Computed values

Compound; Space group; Case; Functional; Remark; Result
3C-SiC; F-43m; interstitial Si, in its lowest form at each charge; DFT (r2SCAN); not checked against measurements; "relaxation volume of the defect with charge +4, electron chemical potential at the VBM 10.1 Å³; ΔV_rel (q = +4, E_F = E_C) 8.3 Å³; slope of defect formation energy vs. (001) biaxial tensile strain, charge state +4, Fermi level at VBM -194 meV/%; dE^f/dε under [110] uniaxial tension, charge state +4, E_F = E_V -103 meV/%"
alpha-MoSi2; I4/mmm, #139; Mo-on-Si antisite defect (Mo_Si); RPBE; not checked against measurements; "trace of the relaxation volume tensor 7.1 Å³; total magnetization change on defect formation 0.0 Bohr magnetons; biaxial strain coefficient of the formation energy, (001) plane, tensile strain positive -119 meV/%; ∂E_form/∂ε for [100] uniaxial loading with free lateral relaxation, tensile strain positive -45 meV/%"
anatase O2Ti; -; Mg atom occupying a Ti lattice site (Mg_Ti), ground-state structure at each charge state q; DD-r2SCAN; not checked against measurements; "relaxation volume of the defect with charge -2, electron chemical potential at the VBM 3.0 Å³; ΔV_rel (q = -2, E_F = E_C) 3.5 Å³; slope of defect formation energy vs. (001) biaxial tensile strain, charge state -2, Fermi level at VBM -156 meV/%; dE^f/dε under [100] uniaxial tension, charge state -2, E_F = E_V -63 meV/%"
C54 Si2Ti; Fddd, #70; S atom occupying a Ti lattice site (S_Ti); DFT (PBEsol); not checked against measurements; "trace of the relaxation volume tensor 7.3 Å³; biaxial strain coefficient of the formation energy, (001) plane, tensile strain positive -101 meV/%; ∂E_form/∂ε for [100] uniaxial loading with free lateral relaxation, tensile strain positive -33 meV/%"
diamond cubic Si; Fd-3m; As on Si's site next to Zn on Si's site, in its lowest form at each charge; hybrid DFT (HSE06); -; "relaxation volume ΔV_rel of the 0 charge state 4.9 Å³; min. slope of formation energy vs. (001) biaxial tensile strain across orientational variants of the defect, charge 0 -66 meV/%; upper bound over defect orientations of the formation energy change per unit tensile biaxial strain in the (001) plane, defect charge 0 -23 meV/%; lowest slope of formation energy vs. tensile strain among defect orientations, uniaxial stress along [110], charge 0 -48 meV/%; strain derivative of the defect formation energy for uniaxial stress along [110] (tensile strain positive), charge state 0, maximum over defect orientations 15 meV/%"
c-In2O3; -; Sc atom occupying an In lattice site (Sc_In), ground-state structure at each charge state q; HSEsol; not checked against measurements; "relaxation volume ΔV_rel of the 0 charge state -2.6 Å³; min. slope of formation energy vs. (001) biaxial tensile strain across orientational variants of the defect, charge 0 25 meV/%; upper bound over defect orientations of the formation energy change per unit tensile biaxial strain in the (001) plane, defect charge 0 32 meV/%; lowest slope of formation energy vs. tensile strain among defect orientations, uniaxial stress along [110], charge 0 9 meV/%; strain derivative of the defect formation energy for uniaxial stress along [110] (tensile strain positive), charge state 0, maximum over defect orientations 12 meV/%"
C; Fd-3m; interstitial Cr, in the lowest form on its migration path; DFT (PBEsol); "a rival form or path lies close; the same calculation in r2SCAN missed its lab check"; relaxation volume ΔV_rel of the 0 charge state 17.0 Å³
AlRe2; I4/mmm, #139; Al self-interstitial (Al_i), most favourable hollow-site position identified, excluding dumbbell configurations; DFT (r2SCAN); -; Ω_rel (supercell size: 96 sites) 20.7 Å³
cubic O3Y2; -; complex formed by an O self-interstitial and an O self-interstitial (O_i–O_i), ground-state structure at each charge state q; DFT (r2SCAN); not checked against measurements; "relaxation volume ΔV_rel of the 0 charge state 14.5 Å³; min. slope of formation energy vs. (001) biaxial tensile strain across orientational variants of the defect, charge 0 -164 meV/%; upper bound over defect orientations of the formation energy change per unit tensile biaxial strain in the (001) plane, defect charge 0 -120 meV/%; lowest slope of formation energy vs. tensile strain among defect orientations, uniaxial stress along [110], charge 0 -131 meV/%; strain derivative of the defect formation energy for uniaxial stress along [110] (tensile strain positive), charge state 0, maximum over defect orientations 1 meV/%"
alpha-quartz O2Si; P3221, #154; Pd atom occupying a Si lattice site (Pd_Si), ground-state structure at each charge state q; HSEsol; not checked against measurements; "relaxation volume of the defect with charge +1, electron chemical potential at the VBM -4.1 Å³; ΔV_rel (q = +1, E_F = E_C) 12.6 Å³"
Si2Zr; Cmcm, #63; vacant Zr site (Va_Zr); DFT (r2SCAN); -; "Ω_rel (supercell size: 216 sites) -7.9 Å³; minimum distance between the vacant lattice site and Si 2.55 Å"
β-Si3N4; P63/m; Os on Si's site, in its lowest form at each charge; DFT (r2SCAN); not checked against measurements; "relaxation volume of the defect with charge +1, electron chemical potential at the VBM 7.1 Å³; ΔV_rel (q = +1, E_F = E_C) 9.4 Å³"